r2SCAN run on Hf₃Zn₂Al₃ (space group Cmcm, orthorhombic) finished: interband ε2 (3 eV) = 12, interband ε2 (5 eV) = 12
r2SCAN run on YMgPd₂As₂ (space group P6₃/mmc, hexagonal) finished: electrons per atom (filled shells, As 4p) = 4.0, band centre from the Fermi level (filled shells, As 4p) = -3.86 eV
r2SCAN run on Rh4Si3As (space group Pm) finished: elastic constant (C44) = 109 GPa, elastic constant (C55) = 109 GPa, elastic constant (C66) = 92.1 GPa, elastic constant (C15) = -0.5 GPa, elastic constant (C25) = -1.3 GPa, elastic constant (C35) = 7.2 GPa
r²SCAN+U+rVV10 run on KVBr4 (space group P-1) finished: energy of formation = -1.31 eV/atom